Computed values

When Cu6AgPt in P4/mmm, No. 123 is calculated with DFT (PBEsol), the heat of formation is -0.03 eV per atom.

We ran DFT (r2SCAN) on trimanganese silicide in Pm-3n, No. 223 (spins alternating (111) planes) and found that its DOS within ~0.2 eV of EF is 0.903 states/eV per atom and its maximum spin magnetic moment on a single atom is 1.943 μB. When Mn3Si (Heusler type, Fm-3m) is measured, the ordered moment is 0.2 μB (for Mn, Mn II site, approximate).

When ordered In0.75Ga0.25P0.25As0.75 in Cm, No. 8 (-2% biaxial strain in the (001) plane) is calculated with hybrid DFT (HSE06), the calculated band gap Eg is 0.69 eV.

When Nb2MoRu in P4/mmm is calculated with MACE-MPA-0 (machine-learned potential), the volume per atom is 16.5 Å3/atom.

We ran DFT (PBEsol) on ZnCuScMg in P-43m, No. 215 (remark: doubtful) and found that its energy difference ΔE with respect to the F-43m ordered configuration is 52.55 meV atom⁻¹.

When AlMo3Nb3Ta in R3, No. 146 (+1.5% biaxial strain in the (11-20) plane) is calculated with MACE-MPA-0 (machine-learned potential), the strain energy Es is 5.565 meV atom⁻¹ and the ⟨σ∥⟩ (tension positive) is 3.445 GPa.

We ran PET-OMat-S (machine-learned potential) on Ba2SrAl2SnO9 in P-3m1 (+1.5% biaxial strain in the (0001) plane) and found that its volume per atom is 13.1 Å3/atom.

We ran DFT (r2SCAN) on La3Co2NiSn3 in P-62m and found that its B0 is 88 GPa.

When Sn3Cu3Pd4Ni2 in P3m1, No. 156 is calculated with SCAN, the calculated band gap Eg is 0.00 eV.

We ran DFT (PBEsol) on Al5TaTi4 in P4/mmm, No. 123 (+1.6% biaxial strain in the (001) plane) and found that its DOS within ~0.2 eV of EF is 0.831 states/eV per atom, its strain energy Es is 4.646 meV atom⁻¹ and its ⟨σ∥⟩ (tension positive) is 3.127 GPa.

When Rh3Li2NaS6 in R-3, No. 148 (-0.8% uniaxial strain along [0001]) is calculated with DSH, the calculated Eg^dir is 2.470 eV.

When ordered Hf0.5Zr0.5Pt6In in I4/mmm, No. 139 is calculated with DFT (r2SCAN), the stiffness matrix element C33 is 310.6 GPa, the stiffness matrix element C44 is 103.3 GPa, the Poisson's ratio νH in the Hill approximation is 0.334, the polycrystalline longitudinal sound velocity is 4.338 km s⁻¹, the isotropic aggregate VS is 2.165 km s⁻¹ and the elastic-constant Debye temperature TD is 285.9 K.

When MoAu5 in P2/m (+1.6% biaxial strain in the (001) plane, other dimensions held) is calculated with hybrid DFT (HSE06), the calculated band gap Eg is 0.00 eV.

When CdCa2O3 in C2/m, No. 12 is calculated with hybrid DFT (HSE06), the volume per atom is 13.6 Å3/atom.

We ran DFT (PBEsol) on Mn3U2Si in P6_3/mmc, No. 194 (remark: doubtful) and found that its DOS within ~0.4 eV of EF is 1.569 states/eV per atom, its spin polarisation near the Fermi level is -2.63 % and its maximum spin magnetic moment on a single atom is 1.184 μB.

When SrMgO4 in C2 is calculated with DFT (r2SCAN), the B0 is 105 GPa.

When In3Al2N4Sb in R3m (at 3 GPa) is calculated with DFT (r2SCAN), the DOS within ~0.2 eV of EF is 0.120 states/eV per atom.

We ran AM05 on NaCa2BiO5 in Immm and found that its conduction-band effective mass is 0.53 m_e.

When C2HgN2S2 in C2/m, No. 12 is calculated with r2SCAN+D3(BJ), the calculated band gap Eg is 2.57 eV.

When ordered Mg0.5Hg0.5S0.25Se0.75 in P3m1, No. 156 is calculated with MVS, the conduction-band effective mass is 0.17 m_e.

When AuLaZn2Te4 in P2/m, No. 10 is calculated with DFT (PBEsol) (remark: doubtful: the cell's symmetry or starting geometry may have kept it from a lower structure), the volume per atom is 26.2 Å3/atom.

We ran MACE-MPA-0 (machine-learned potential) on Zn2Pd2La in I4/mmm, No. 139 and found that its B0 is 77 GPa.

When Al5FeY3 in P-62m, No. 189 is calculated with DFT (PBEsol) (remark: not the ground state), the density is 4.290 g cm⁻³, the average nearest-neighbor distance is 2.719 Å, the cell length a is 6.910 Å, the c is 4.282 Å and the average first-shell bond length around the Al site is 2.962 Å.

When Ir21B6Sn2 in Fm-3m, No. 225 (at 10 GPa) is calculated with DFT (r2SCAN), the cell length a is 11.39 Å, the density is 19.51 g cm⁻³, the average nearest-neighbor distance is 2.300 Å, the distance from iridium to the closest atom in its first coordination shell is 2.237 Å, the first-shell Ir bond distance (max.) is 2.689 Å and the ΔV/V is -2.795 %.

When HfCaNa2Te4 in P2/m, No. 10 is calculated with hybrid DFT (HSE06), the calculated Eg^dir is 0.903 eV.

We ran hybrid DFT (HSE06) on IrCaNaH6 in P4/nmm, No. 129 (-0.8% biaxial strain in the (001) plane) and found that its cell length a is 5.103 Å, its c is 7.273 Å, its density is 4.583 g cm⁻³, its average nearest-neighbor distance is 1.862 Å, its distance from calcium to the closest atom in its first coordination shell is 2.516 Å and its first-shell Ca bond distance (max.) is 2.551 Å.

When Ga2TiZn in P4/mmm, No. 123 is calculated with DFT (r2SCAN), the heat of formation is -0.42 eV per atom.

We ran HSEsol on SnPdV6 in P3, No. 143 and found that its calculated band gap Eg is 0.00 eV.

When a sheet of americium oxybromide (+1.5% biaxial strain in its plane) is calculated with DFT (r2SCAN), the maximum spin magnetic moment on a single atom is 5.439 μB, the strain energy Es is 4.292 meV atom⁻¹ and the avg. in-plane σ2D (tension > 0) is 1.758 N/m.

We ran DFT (PBEsol) on ordered Li0.5Na0.5BiTe2 in P2/m, No. 10 and found that its density is 6.552 g cm⁻³, its average nearest-neighbor distance is 3.101 Å, its cell length a is 7.623 Å, its unit-cell edge length b is 4.402 Å, its c is 7.667 Å and its angle β between the conventional lattice vectors a and c is 109.3 deg.

We ran OFR2 on Ga5IrFe4 in P4/mmm, No. 123 and found that its total magnetic moment per atom is 0.25 μB/atom.

When Ni3Co6NbTi2 in R3m, No. 160 (+0.5% biaxial strain in the (11-20) plane) is calculated with DFT (r2SCAN), the εzz (z normal to the (11-20) plane) is -0.373 %.